Ba3Nb2O2(PO4)4 (space group P-1), holes; r2SCAN + spin-orbit coupling; Seebeck coefficient at 900 K (doping 1e+18 per cm³): 755 μV/K; Seebeck coefficient at 900 K (doping 1e+19 per cm³): 556 μV/K; Seebeck coefficient at 900 K (doping 1e+20 per cm³): 358 μV/K; Seebeck coefficient at 900 K (doping 1e+21 per cm³): 163 μV/K
Y₂P₄O₁₃ (space group No. 20), p-type transport; HSE06 + spin-orbit coupling; Seebeck coefficient at 900 K (doping 1e+18 per cm³): 775 μV/K; Seebeck coefficient at 900 K (doping 1e+19 per cm³): 577 μV/K; Seebeck coefficient at 900 K (doping 1e+20 per cm³): 378 μV/K; Seebeck coefficient at 900 K (doping 1e+21 per cm³): 177 μV/K